DFT results

According to PET-MAD-S 1.6+D3(BJ) (machine-learned potential), KNa3Cu4S4 in C2/m, monoclinic has a Voigt–Reuss–Hill shear modulus of 32.13 GPa, a VRH-averaged elastic modulus E of 79.76 GPa, a largest normal-mode wavenumber at the simulation cell's Brillouin-zone center of 351.6 1/cm, an enthalpy of mixing ΔH_mix from the P63/mmc end members KCuS and NaCuS of 13.93 meV/atom, a Poisson's ratio νH in the Hill approximation of 0.241 and a polycrystalline longitudinal elastic wave velocity vl of 5.017 km/s.

At the GGA-PBEsol level, a (11-20)-oriented Ti6Ta2Mo surface in P-3, trigonal (15.7 Å slab) shows a density of states within about 0.2 eV of the Fermi energy of 1.199 states/eV per atom.

According to r2SCAN+SOC, Sc8As3PSb4 in I4/mmm, tetragonal has a volume of 22.8 A^3/atom.

According to HSE, a (110)-oriented Ti2V2GaS8 surface in Imm2, orthorhombic (14.5 Å slab) has a magnetic moment per atom of 0.38 μ_B/atom.

According to MS2, the neutral oxygen vacancy (site 4 of 4) in Sn6GeO8 in P63mc, hexagonal (supercell size: 30 atoms, reference: pure elements) (remark: doubtful: it includes the strain energy of another functional's geometry) has a formation energy of 3.41 eV.

At the r2SCAN+D3(BJ) level, a (11-20)-oriented ZnBi2O6 surface in P-31m, trigonal (8.2 Å slab) shows a specific surface energy of 1.20 J m-2.

At the r²SCAN level, a (100)-oriented In2PAs surface in Pmn21, orthorhombic (10.6 Å slab) (remark: doubtful: the k-mesh, or the interpolation on it, may be too coarse) shows a specific surface energy of 0.67 J m-2.

At the r2SCAN+rVV10 level, β-RuP4 in P-1, triclinic shows a photon energy at which the absorption coefficient reaches 10 μm⁻¹ of 1.966 eV, a reflectance at 589 nm of 43.77 %, a n(589 nm) of 4.803, an extinction coefficient at 589 nm of 0.701, a n(193 nm) of 2.088 and an extinction coefficient at 193 nm of 2.965.

At the MACE-MPA-0 (machine-learned potential) level, Hf8InGaC4Te2 in Imm2, orthorhombic shows a Voigt–Reuss–Hill shear modulus of 86.03 GPa, a VRH-averaged elastic modulus E of 217.7 GPa, a largest normal-mode wavenumber at the simulation cell's Brillouin-zone center of 488.0 1/cm, an enthalpy of mixing ΔH_mix from the P-6m2 end members Hf4GaC2Te and Hf4InC2Te of 8.313 meV/atom, a Poisson's ratio νH in the Hill approximation of 0.266 and a polycrystalline longitudinal elastic wave velocity vl of 4.846 km/s.

According to vdW-DF, a neutral Ir vacancy (12-fold site) in MgIr2 in P63/mmc (36-atom cell) has a density of states within about 0.4 eV of the Fermi energy of 0.702 states/eV per atom.

At the r²SCAN level, Ga2SbAs in Cm shows an enthalpy of mixing ΔH_mix from the P63mc end members GaAs and GaSb of 35.27 meV/atom.

According to r²SCAN, the (11-20) surface of KScSe2 in R-3m (3.9 Å film) has a specific surface energy of 0.36 J m-2.

At the GGA-PBEsol level, thortveitite-type Cd2V2O7 shows a CBM effective mass of 1.44 m_0.

At the GGA-PBEsol level, La2Pd6Ga in C2/m, monoclinic shows an enthalpy of formation of -0.79 eV/atom.

According to optB86b-vdW, AgCu15Al4 in P4/mmm, tetragonal has a density of states within about 0.4 eV of the Fermi energy of 0.308 states/eV per atom.

At the r²SCAN level, a neutral silicon-on-carbon antisite (next to 1 Mo and 5 Ti) in Ti6Mo2SiC3 in C2, monoclinic (24 atoms per supercell) shows a density of states within about 0.4 eV of the Fermi energy of 0.630 states/eV per atom.